Calculated properties

Calculations on cubic GaMn₂Nb in Fm-3m, #225 (at the lattice parameters of MoMn₂Ga) with r2SCAN+rVV10 yield a density of states within about 0.2 eV of the Fermi level of 0.658 states/eV per atom, a mean Fermi velocity of 3.640 10⁵ m/s, a spin polarisation near the Fermi level of 2.26 % and a largest spin moment on one atom of 3.263 μB.
Calculations on Hf3Ge2 in P4/mbm (-1.2% biaxial strain in the (001) plane) with DFT (r2SCAN) yield a density of states within about 0.2 eV of the Fermi level of 0.582 states/eV per atom, an energy relative to the unstrained cell of 4.873 meV/atom and a mean in-plane stress, positive in tension of -3.565 GPa.
Calculations on WB2 in R-3m with HSE12s yield a density of states within about 0.2 eV of the Fermi level of 0.247 states/eV per atom.
Calculations on monoclinic CdO₄TiV in Cm, #8 (at the lattice parameters of MnTiVO₄) with DFT-PBEsol yield a density of states within about 0.2 eV of the Fermi level of 0.402 states/eV per atom, a spin polarisation near the Fermi level of 59.39 % and a largest spin moment on one atom of 1.817 μB.
With optB88-vdW, we obtain for orthorhombic Ag₄Au₃Sr₂ in Fmmm, #69 ([001] axis strained by +1.5%, remaining dimensions unchanged) a density of states within about 0.2 eV of the Fermi level of 0.343 states/eV per atom.
With r2SCAN+rVV10, we obtain for tetragonal Te₄Ti₅ in I4/m, #87 (at p = 0.5 GPa) (remark: doubtful: the average over energy may be far from the value at the Fermi level itself, and can even change the other way) a density of states within about 0.2 eV of the Fermi level of 0.716 states/eV per atom.
Calculations on tetragonal Ag₅Ni₄ in I4/mmm, #139 (at the lattice parameters of Ni₄Cu₅) with DFT-PBEsol yield a density of states within about 0.2 eV of the Fermi level of 0.855 states/eV per atom, a shear modulus (Hill average) of 129.9 GPa, a Young's modulus (Hill average) of 357.8 GPa, an elastic constant C11 of 702.0 GPa, an elastic constant C12 of 298.7 GPa and an elastic constant C13 of 447.9 GPa.
Calculations on IrCoAl2 in P4/mmm (+3% biaxial strain in the (001) plane) with DFT (r2SCAN) yield a density of states within about 0.2 eV of the Fermi level of 0.216 states/eV per atom, a mean Fermi velocity of 6.311 10⁵ m/s, a spin polarisation near the Fermi level of 27.39 %, a largest spin moment on one atom of 0.682 μB and a mean in-plane stress, positive in tension of 11.28 GPa.
Calculations on tetragonal Ir₄Mn₅ in I4/mmm, #139 (at p = 6 GPa) with vdW-DF-cx (remark: not the ground state; doubtful: the run may have ended in a false, metastable or unconverged electronic or spin state) yield a density of states within about 0.2 eV of the Fermi level of 1.219 states/eV per atom, a spin polarisation near the Fermi level of 6.43 % and a largest spin moment on one atom of 2.074 μB.
Calculations on hexagonal CuNiPdSi₃Y₃ in P-6, #174 with HISS yield a density of states within about 0.2 eV of the Fermi level of 0.214 states/eV per atom.
Calculations on MoPtSi in Cmmm with hybrid DFT (HSE06) yield a density of states within about 0.2 eV of the Fermi level of 0.335 states/eV per atom.
With hybrid DFT (HSE06), we obtain for trigonal AuBiPb in P3m1, #156 (-1% isotropic strain within the (0001) plane) a density of states within about 0.2 eV of the Fermi level of 0.378 states/eV per atom and a mean Fermi velocity of 10.34 10⁵ m/s.
Calculations on cubic MoS₃Sr in Pm-3m, #221 (at p = 3 GPa) with hybrid DFT (HSE06) yield a density of states within about 0.2 eV of the Fermi level of 0.414 states/eV per atom.
With SCAN+rVV10, we obtain for tetragonal Fe₃Ni₂ in P4/mmm, #123 a density of states within about 0.2 eV of the Fermi level of 0.578 states/eV per atom, a spin polarisation near the Fermi level of -54.71 % and a largest spin moment on one atom of 2.834 μB. When Fe0.6Ni0.4 (alloy, Fm-3m) is measured, the ordered moment is 2.44 μB (polycrystal, for Fe, 298 K, disordered, neutron scattering).
Calculations on hexagonal Ge₂Hf₃Ni₃Si in P-62m, #189 (+3.6% isotropic strain within the (10-10) plane) with MS-B86bl yield a density of states within about 0.2 eV of the Fermi level of 0.473 states/eV per atom.
Calculations on hexagonal NiPSbZr₂ in P6₃/mmc, #194 (at the lattice parameters of Zr₂NiAsP) with LAK (remark: doubtful) yield a density of states within about 0.2 eV of the Fermi level of 0.334 states/eV per atom.